DFT results

When orthorhombic BaPdPt2O6 in Cmmm is calculated with optB88-vdW, the DOS within ~0.2 eV of EF is 0.304 states/eV per atom.